Calculated properties

reaction cyclo[CH2CHCHCHCHCH]* → C6H6* + H* on Al-terminated Al3Ti(110) / harmonic transition-state theory on optB88-vdW//rev-vdW-DF2 (remark: the same calculation in rev-vdW-DF2 missed its lab check on barriers) / log10 of the forward rate constant in s⁻¹ (200 °C): 7.0 / log10 of the forward rate constant in s⁻¹ (300 °C): 8.2 / log10 of the forward rate constant in s⁻¹ (400 °C): 9.1 / log10 of the backward rate constant in s⁻¹ (300 °C, per site at unit coverages): 3.1